compound; symmetry; theory; result
Pt6PdNi8; C2/m; r2SCAN meta-GGA; "number of electrons in occupied 3d states per Ni atom 8.7; centroid of the occupied Ni 3d PDOS (EF = 0) -2.12 eV; number of electrons in occupied 4d states per Pd atom 9.3; centroid of the occupied Pd 4d PDOS (EF = 0) -3.33 eV; number of electrons in occupied 5d states per Pt atom 9.0; centroid of the occupied Pt 5d PDOS (EF = 0) -3.79 eV"
MnCoRb2S4; Fddd; r2SCAN+rVV10; "number of electrons in occupied 3p states per S atom 4.8; centroid of the occupied S 3p PDOS (EF = 0) -3.19 eV"
Ba2Cu7As6O24; P-1; r2SCAN+U; "number of electrons in occupied 5p states per Ba atom 5.9; VBM-referenced center of mass of the occupied Ba 5p partial DOS -9.98 eV; number of electrons in occupied 3d states per Cu atom 9.2; VBM-referenced center of mass of the occupied Cu 3d partial DOS -3.27 eV; number of electrons in occupied 4s states per As atom 0.5; VBM-referenced center of mass of the occupied As 4s partial DOS -8.67 eV"
Rb2ThMo3O12; C2/c; r2SCAN meta-GGA; "number of electrons in occupied 4p states per Rb atom 6.0; VBM-referenced center of mass of the occupied Rb 4p partial DOS -7.75 eV; number of electrons in occupied 6d states per Th atom 1.3; VBM-referenced center of mass of the occupied Th 6d partial DOS -3.12 eV; number of electrons in occupied 5f states per Th atom 0.6; VBM-referenced center of mass of the occupied Th 5f partial DOS -1.94 eV"
C13H19NO3; P-1; r2SCAN+rVV10; "number of electrons in occupied 2p states per C atom 2.8; VBM-referenced center of mass of the occupied C 2p partial DOS -4.98 eV; number of electrons in occupied 1s states per H atom 0.7; VBM-referenced center of mass of the occupied H 1s partial DOS -5.50 eV; number of electrons in occupied 2p states per O atom 4.7; VBM-referenced center of mass of the occupied O 2p partial DOS -4.62 eV"
Ni4Zn3Sb2O12; C2/c; r2SCAN+U; "number of electrons in occupied 3d states per Zn atom 9.9; VBM-referenced center of mass of the occupied Zn 3d partial DOS -5.52 eV; number of electrons in occupied 3d states per Ni atom 8.2; VBM-referenced center of mass of the occupied Ni 3d partial DOS -3.07 eV; number of electrons in occupied 5s states per Sb atom 0.7; VBM-referenced center of mass of the occupied Sb 5s partial DOS -9.57 eV"
SnBa2CsS4Cl; P21/c; r2SCAN+rVV10; "number of electrons in occupied 5p states per Sn atom 2.1; number of electrons in occupied 3p states per S atom 5.1; VBM-referenced center of mass of the occupied S 3p partial DOS -1.15 eV; number of electrons in occupied 3p states per Cl atom 5.8; VBM-referenced center of mass of the occupied Cl 3p partial DOS -2.29 eV"
UTeBr3; P2/c; r2SCAN+rVV10; "number of electrons in occupied 6d states per U atom 2.3; number of electrons in occupied 5f states per U atom 2.9; VBM-referenced center of mass of the occupied U 5f partial DOS -0.87 eV; number of electrons in occupied 5s states per Te atom 1.8; VBM-referenced center of mass of the occupied Te 5s partial DOS -10.35 eV; number of electrons in occupied 5p states per Te atom 4.0"